{"compound": "Cu2MnN2", "space_group": "P-3m1", "method": "DFT (PBEsol)", "density of states N(E) averaged over approximately E_F ± 0.2 eV [states/eV per atom]": 0.280, "degree of spin polarisation around E_F [%]": 38.73, "largest local spin magnetic moment μ_spin [Bohr magnetons]": 2.294}
{"compound": "NiPd", "space_group": "Pm-3m", "system": "at 1.5 GPa", "method": "DFT (r2SCAN)", "remark": "doubtful", "density of states N(E) averaged over approximately E_F ± 0.2 eV [states/eV per atom]": 0.889}
{"compound": "Sn5Ge4C", "space_group": "R3m", "method": "DFT (PBE)", "remark": "doubtful", "density of states N(E) averaged over approximately E_F ± 0.2 eV [states/eV per atom]": 0.141}
{"compound": "C15 SrIr2", "system": "+2% isotropic strain within the (001) plane", "method": "SCAN", "density of states N(E) averaged over approximately E_F ± 0.2 eV [states/eV per atom]": 1.051}
{"compound": "CuAlSn2O6", "space_group": "R3", "method": "DFT (r2SCAN)", "remark": "doubtful", "density of states N(E) averaged over approximately E_F ± 0.2 eV [states/eV per atom]": 0.128}
{"compound": "PtNiGe2", "space_group": "Pmn21", "system": "-0.5% isotropic strain within the (001) plane", "method": "WC", "density of states N(E) averaged over approximately E_F ± 0.2 eV [states/eV per atom]": 0.336, "energy difference ΔE with respect to the unstrained lattice [meV/atom]": 0.623, "average of the two in-plane principal stresses (tension taken as positive) [GPa]": -1.162}
{"compound": "ZrTiSi4", "space_group": "F222", "system": "+2.4% [100] uniaxial strain, lateral dimensions fixed", "method": "DFT (PBEsol)", "density of states N(E) averaged over approximately E_F ± 0.2 eV [states/eV per atom]": 0.359}
{"compound": "WC-type TaN", "system": "+0.5% isotropic strain within the (0001) plane", "method": "DFT (PBEsol)", "density of states N(E) averaged over approximately E_F ± 0.2 eV [states/eV per atom]": 0.036, "energy difference ΔE with respect to the unstrained lattice [meV/atom]": 1.364, "average of the two in-plane principal stresses (tension taken as positive) [GPa]": 4.073}